A surface O atom (bonded to 3 Hf, and to Hf of the adsorbate; 1.3 Å below the adsorbate-free surface's top heavy atom) beside the adsorbed product of the step O-Hf(NEtMe)3* → O-HfH(NEtMe)2* + MeN=CHMe (earlier: Hf(NEtMe)4 binds at O-H and loses NEtMe as HNEtMe) on hydroxylated monoclinic HfO2(-111), with 2.3 terminal OH and 2.3 bridging OH per nm² (coverage 0.76 per nm²) was studied in r2SCAN+rVV10 (remark: the product may have lower forms), where its shortest O-Hf bond distance equals 2.19 angstrom, its largest bonded O–Hf distance equals 2.30 angstrom and its bond length between surface O and adsorbate Hf equals 2.14 angstrom.